First-principles data

| Formula | System | Method | Remark | Result |
|---|---|---|---|---|
| otherwise hydrogen-covered silicon (001)-(2×1) surface with SB steps in the nonrebonded configuration | reaction BH3(g) → BH2* + H* (dissociative adsorption) at two neighbouring atoms of a step's edge (bare Si and bare Si), 4.73 nm² cell | r2SCAN+rVV10 | the saddle may be that of another motion | ZPE contribution to the surface reaction barrier Ea, referenced to the adsorbed reactant -0.01 eV; ZPE correction to the transition state energy, referenced to the separated reactants 0.05 eV |
| α-cristobalite SiO2(101) surface with 4.9 single silanols/nm² | etch step (*O)3Sn(OH) + HF(g) + H2O(g) → (*O)3SnF + H2O(g) + H2O(g) (HF replacing OH, with H2O as the proton's relay; Sn in place of the reacting Si atom), 1.63 nm² cell | r2SCAN+rVV10 | a lower adsorbed state, with the proton already passed, may exist; the saddle covers only a later part of the step | zero-point contribution to the activation barrier measured from the adsorbed reactant 0.02 eV |